Calculated properties

| crystal | space group | case | theory | remark | photon energy at α = 1 × 10⁴ cm⁻¹ [eV] |
|---|---|---|---|---|---|
| MgBO2F | Pbca, #61 | gap: G0W0, wavelength: 150, thickness: 500 | r2SCAN with independent particles and G0W0's gap, where absorption reaches 1 per μm | by direct transitions alone, 0.37 eV above the indirect gap | 11.15 |
| MoAsO4 | P21/c, #14 | gap: HSE06, wavelength: 490, thickness: 500 | r2SCAN+U with independent particles and HSE06's gap, where absorption reaches 1 per μm | by direct transitions alone, 0.30 eV above the indirect gap | 2.29 |
| MgAl2Se4 | P-3m1 | gap: HSE06, wavelength: 589, thickness: 500 | r2SCAN+rVV10 with independent particles and HSE06's gap, where absorption reaches 1 per μm | 1.20 eV above the gap | 3.29 |
| magnesium vanadium selenide MgV2Se3 | P63/mcm, #193 | gap: HSE06, wavelength: 589, thickness: 500 | r2SCAN+rVV10 with independent particles and HSE06's gap, where absorption reaches 1 per μm | by direct transitions alone, 0.08 eV above the indirect gap | 3.07 |
| indium telluride In2Te3 | Cc, #9 | gap: G0W0, wavelength: 589, thickness: 500 | r2SCAN+rVV10 with independent particles and G0W0's gap, where absorption reaches 1 per μm | - | 1.66 |